[vdW-DF-cx] GeAs2Se4 (R-3m): density = 5.74 g/cm³, energy above competing phases = 1 meV/atom
[r²SCAN] intermetallic BaMg2Ag3 (Cmcm): density = 5.62 g/cm³, energy above competing phases = 24 meV/atom, cohesive energy = 2.56 eV/atom, states at Fermi level = 0.49 per eV per atom
[r2SCAN+rVV10] cesium silver telluride (CsAg3Te2) (C2/m): density = 6.68 g/cm³, energy above competing phases = -22 meV/atom, cohesive energy = 3.01 eV/atom
[r²SCAN] Ir2Pd (Immm): density = 18.93 g/cm³, energy above competing phases = 120 meV/atom, cohesive energy = 6.00 eV/atom, states at Fermi level = 1.13 per eV per atom
[r²SCAN] magnesium zinc titanium oxide (Mg18Zn8TiO27) (R-3m): density = 4.66 g/cm³, energy above competing phases = 84 meV/atom, cohesive energy = 4.81 eV/atom
[r²SCAN] zirconium nitride (Zr3N2) (Immm), spin polarization neglected: density = 6.84 g/cm³, cohesive energy = 6.93 eV/atom, states at Fermi level = 0.389 per eV per atom
[r²SCAN] intermetallic Tm2Pd3In (P-3m1): density = 11.13 g/cm³, energy above competing phases = 28 meV/atom, states at Fermi level = 0.48 per eV per atom
[r2SCAN+rVV10] lead osmium telluride (Pb15OsTe24) (P1): density = 7.92 g/cm³, energy above competing phases = 122 meV/atom, cohesive energy = 3.14 eV/atom
[r²SCAN] intermetallic VAl (Cmmm): density = 4.45 g/cm³, energy above competing phases = -4 meV/atom, cohesive energy = 4.44 eV/atom, states at Fermi level = 0.37 per eV per atom
[rev-vdW-DF2] TaBSe (R-3m): density = 9.98 g/cm³, energy above competing phases = -46 meV/atom, states at Fermi level = 0.19 per eV per atom
[r²SCAN] Sr3Al5 (P63/mmc): density = 3.13 g/cm³, energy above competing phases = 1 meV/atom, cohesive energy = 3.21 eV/atom, states at Fermi level = 0.35 per eV per atom
[r2SCAN+rVV10] lutetium monotelluride (LuTe) (P6_3/mmc): density = 9.18 g/cm³, cohesive energy = 4.83 eV/atom, states at Fermi level = 0.639 per eV per atom
[r²SCAN] hafnium zirconium silicide (HfZr2Si2) (P4/mbm): density = 7.50 g/cm³, energy above competing phases = -9 meV/atom, cohesive energy = 6.33 eV/atom, states at Fermi level = 0.72 per eV per atom
[r²SCAN] intermetallic GdPt2Sn (P6_3/mmc): density = 13.50 g/cm³, energy above competing phases = -18 meV/atom, cohesive energy = 5.69 eV/atom, states at Fermi level = 0.45 per eV per atom
[r2SCAN+rVV10] cadmium indium selenide (Cd3In2Se6) (R3): density = 5.45 g/cm³, energy above competing phases = 21 meV/atom, cohesive energy = 3.00 eV/atom
[DFT-LDA] Sr7ZnAl16Si16O64 (P1): density = 3.13 g/cm³, energy above competing phases = 33 meV/atom